Computed values

crystal & symmetry & case & method & mean outward relaxation of the nearest neighbours around the defect [Å] & maximum host-atom displacement [Å] \\
\hline
ZnGa6SiN8 & P-42m & neutral N vacancy (next to 3 Ga and 1 Si), 32-atom cell & DFT-PBEsol & -0.050 & 0.198 \\
WMoSe4 & P-6m2 & neutral Se vacancy (next to 3 W), under +0.75% of biaxial strain in the (0001) plane, 24-atom cell & PBE+D3(BJ) & -0.077 & 0.094 \\